First-principles data

With a collision-limit estimate on ωB97M-V//PBE0-D3(BJ) with Lindemann falloff, we obtain for the gas-phase reaction ZrCpCl3 → ZrCl3 + Cp (remark: not checked against measurements) a decadic logarithm of the maximum rate coefficient in s⁻¹ at 300 °C in 100 Pa of N₂ of -18.4.

With ωB97M-V//r2SCAN+rVV10, we obtain for benzene adsorbed on bare α-MoO3(010) (coverage 0.77 per nm², intact) an adsorption energy (negative if bound) of -0.30 eV.

Calculations on the planar defect with a translation vector near [0.63 -0.63 0.5] derived from the (1 1 0) anti-phase boundary of shift 1/2[1 1̄ 1] in RuAl with the CsCl structure with r²SCAN (remark: not checked against measurements; it slid to another displacement vector as it relaxed) yield an antiphase boundary energy γ_APB of 0.612 J/m².

Calculations on the bond scission of adsorbed IrO₃ that gives IrO₂* and O* on iridium (111) with RPBE//rev-vdW-DF2 yield an ETS − EIS, with the adsorbed reactant as initial state of 0.43 eV.

Calculations on the C interstitial (Cᵢ) in monoclinic HfO₂ (net spin 0 μB at charge +2 and 1 μB at charge +1) with r2SCAN + one-dimensional multiphonon theory with HSE06 coupling (remark: from an extrapolated curve; other routes probably dominate; depends on where the coupling is taken; such values missed their lab check badly, and real capture can be far faster) yield a direct MPE electron capture cross section at 300 K (initial charge +2) of 3.7e-15 cm².

Calculations on orthorhombic Pca2_1 Hf₀.₅Zr₀.₅O₂ with Al and Ga on 3.12% and 3.12% of the cation sites and compensating V_O on 1.56% of the O sites (stress-free, one quasi-random Hf15Zr15AlGaO63 cell) with GGA-PBEsol yield an εr^S (static, mean) of 26.3, a static k value along the long a-axis at fixed strain of 21.9, a static relative permittivity εr along the b axis at constant strain of 27.1 and a static dielectric constant along the polar c axis at fixed strain of 29.9.

Calculations on the reaction Ti(CH3NCH2)(N(CH3)2)3* → Ti(N(CH3)2)3* + CH3NCH2* on Si-terminated C49-TiSi2(021) (axes a < c < b) with r2SCAN+rVV10//rev-vdW-DF2 (remark: the same calculation in rev-vdW-DF2 missed its lab check; the saddle has no imaginary mode on a rigid slab; the barrier may be too low, as DFT didn't follow the whole path) yield an ETS − EIS, with the adsorbed reactant as initial state of 1.35 eV.

Calculations on a pair made of B at the Si position and C at the O position (B(Si)–C(O)) in α-quartz SiO₂ (charge -1, spin 1, about C1 symmetry, nucleus: C with 1 B at 1.59 Å and 1 Si at 1.78 Å, part of the defect and with the most spin) with PBEsol on HSE06 geometries yield a ¹³C Fermi contact term a of 72.1 MHz, an axial component b of the carbon-13 hyperfine tensor (A∥ = a + 2b) of -35.1 MHz and a local spin population from Voronoi analysis of 1.602 electrons.

Calculations on F on O's site in bixbyite In2O3 [Ia-3] (charge +1) with r²SCAN (remark: such values missed their lab check, which had only other elements) yield an initial-state In 3d core-level binding energy shift relative to the pristine crystal for an atom 2.2 Å from the defect center of 0.60 eV, an initial-state In 3d core-level binding energy shift relative to the pristine crystal for an atom 2.3 Å from the defect center of 0.61 eV and an initial-state contribution to the In 3d XPS binding-energy shift from the pristine crystal, averaged over 2 atoms 2.4 Å from the defect centre of 0.60 eV.

With harmonic transition-state theory on optB88-vdW//rev-vdW-DF2, we obtain for dissociation of adsorbed SiH₂Br into SiH₂* and Br* on Si-terminated t-WSi₂(112) (tetragonal) (remark: the same calculation in rev-vdW-DF2 missed its lab check on barriers) a base-10 logarithm of the forward reaction rate constant in s⁻¹ at 200 °C of 7.5, a base-10 logarithm of the forward reaction rate constant in s⁻¹ at 300 °C of 8.4, a base-10 logarithm of the forward reaction rate constant in s⁻¹ at 400 °C of 8.9 and a common logarithm of the rate constant of the back reaction in s⁻¹ per site, at 300 °C and unit coverages of 4.3.

Calculations on a Si dangling bond (backed by two O and one Si) with added H near the interface of SiO2 on Si(001) (model 2) (0.9 Å into the amorphous SiO2 from interface 1) with r²SCAN (remark: one site in one model; the defect moves or rebonds away from this site; a lower structure may be missing; the same calculation in HSE06 missed its lab check) yield a H binding energy with respect to the isolated atom, Fermi energy at the valence-band edge of Si (positive if binding is favourable) of 2.23 eV, a binding energy relative to an isolated H atom with the Fermi level at Si midgap (positive = bound) of 2.60 eV and an energy required to remove H as a free atom with EF at the bottom of the Si conduction band of 2.98 eV.

With HSE, we obtain for wurtzite AlN with B on 8.33% of the cation sites and Gd on 8.33% of the cation sites (stress-free, one quasi-random Al40B4Gd4N48 cell, single domain) (remark: not checked against measurements) an elastic stiffness coefficient c11 (Voigt notation) of 332 GPa, an elastic stiffness coefficient c12 (Voigt notation) of 129 GPa, an elastic stiffness coefficient c13 (Voigt notation) of 121 GPa, an elastic stiffness coefficient c33 (Voigt notation) of 324 GPa and an elastic stiffness coefficient c44 (Voigt notation) of 102 GPa.

Calculations on the aqueous oxidation of the Ge-H bond of GeH(GeH3)2-H (a cluster model of germanium) by peracetic acid with HF (3 further explicit waters, etchant at 1 mol/L, its parts already together, one-step oxidation) with PBE0-D3(BJ)/SMD//B3LYP-D4 (remark: this method missed its lab check; B3LYP-D4 and ωB97M-V disagree, so the saddle may be misplaced; ωB97M-V's barriers for Ge and SiGe are far above those from measured etch rates) yield a ΔG‡ at 25 °C (maximum rise in G from the reactants or any prior minimum) of 91.7 kJ/mol and a log10 k (Eyring, per bond, k in s⁻¹, 25 °C, 1 M preassociated etchant) of -3.3.

Calculations on N2 adsorbed on Co/Si-terminated CoSi(100) with detailed balance with unit sticking on optB88-vdW//rev-vdW-DF2 (remark: the same calculation in rev-vdW-DF2 missed its lab check on binding energies) yield a base-10 logarithm of the desorption rate constant in s⁻¹ at 200 °C of 5.6, a base-10 logarithm of the desorption rate constant in s⁻¹ at 300 °C of 7.2 and a base-10 logarithm of the desorption rate constant in s⁻¹ at 400 °C of 8.4.

With HSE, we obtain for wurtzite Al₀.₆₇Sc₀.₃₃N co-doped with Be on 2.08% of cation sites and O on 2.08% of anion sites (stress-free, one quasi-random Al31Sc16BeN47O cell, single domain) (remark: the same calculation in r2SCAN+rVV10 missed its lab check) a piezoelectric modulus d33 of 22.9 pm/V, a piezoelectric modulus d31 of -8.1 pm/V, a piezoelectric modulus d15 of -2.1 pm/V and a substrate-clamped piezoelectric response d33,f along c of 12.57 pm/V.

Calculations on the gas-phase reaction Ru(dmbd)(CO)2 + Si(NH2)4 → RuH(NHSi(NH2)3)(dmbd)(CO)2 (second reactant: a molecular model of an amino group; surface modeled: silicon nitride; dmbd: 2,3-dimethylbutadiene) with ωB97M-V//ωB97X-D3(BJ) (remark: not checked against measurements; part of the path wasn't followed, so the barrier may be higher) yield an activation enthalpy at 298 K relative to the separated reactants on the singlet surface of 69.3 kJ/mol.